Simulation summary

When a surface Cu atom (bonded to 9 Cu, and to C of the adsorbate; 0.1 Å above the adsorbate-free surface's top heavy atom; one of 3 alike) beside the adsorbed product of the step InMe3 → InMe2* + Me* on clean Cu(111) surface (adsorbed at a surface density of 1.14 × 10¹⁴ per cm²) is calculated with r²SCAN on r²SCAN+rVV10 geometries (remark: the product may have lower forms), the Bader effective charge of copper in the ground state is 0.12 e, the Bader charge of Cu with the core hole (hole charge included) is 0.62 e and the full span of initial-state Cu 2p3/2 XPS shifts within the set of like atoms (highest − lowest) is 0.07 eV.